Compound  Symmetry  Functional  Result
Cs<sub>2</sub>AgClF<sub>8</sub>  No. 71  HSE  calculated band-gap energy 3.39 eV
C<sub>7</sub>H<sub>12</sub>INO  No. 2  r2SCAN+rVV10  principal component of the electric field gradient at the oxygen site -13.4 ×10²¹ V/m²; EFG asymmetry parameter η at the O site 0.49; O quadrupolar coupling constant C<sub>Q</sub> (absolute value) 8.27 MHz; highest O NQR frequency 2.38 MHz; principal component of the electric field gradient at the nitrogen site -6.81 ×10²¹ V/m²; EFG asymmetry parameter η at the N site 0.42
Sb<sub>2</sub>O<sub>3</sub>  No. 56  r2SCAN shifted to the HSE06 gap  photon energy hν at the 1 per micron onset of direct absorption 3.42 eV; calculated absorption onset energy minus bandgap 0.23 eV; photon energy hν at the 10 per micron onset of direct absorption 4.27 eV; direct absorption coefficient at 589 nm 0.00 per μm; maximum theoretical PV efficiency for a 0.5-micrometer-thick absorber (direct absorption only) 1.9 %
La<sub>4</sub>GeAsSe<sub>2</sub>  No. 10  r2SCAN+rVV10  minimum lanthanum–germanium bond distance d<sub>min</sub> 3.03 Å; minimum lanthanum–arsenic bond distance d<sub>min</sub> 3.05 Å; minimum lanthanum–selenium bond distance d<sub>min</sub> 3.11 Å